## RbSr$_{2}$BiO$_{5}$ (space group Immm, no. 71)
Meep, on r2SCAN with the gap of HSE06 results
polarization contrast ratio of the wire grid at a wavelength of 248 nm: 5.3 dB
TM transmittance of the wire grid at 248 nm: 73 %

## alpha-cobalt metavanadate
Meep, on r2SCAN+U with the gap of HSE06 results
polarization contrast ratio of the wire grid at a wavelength of 248 nm: 48.8 dB
TM transmittance of the wire grid at 248 nm: 42 %

## Sb$_{2}$AsTe (space group R$\bar{3}$m, no. 166)
Meep, on r2SCAN+rVV10 results
polarization contrast ratio of the wire grid at a wavelength of 248 nm: 5.5 dB
TM transmittance of the wire grid at 248 nm: 34 %

## Ruddlesden–Popper Sr3V2O7 (space group I4/mmm)
Meep, on r2SCAN+U with the gap of HSE06 results
polarization contrast ratio of the wire grid at a wavelength of 248 nm: 26.8 dB
TM transmittance of the wire grid at 248 nm: 47 %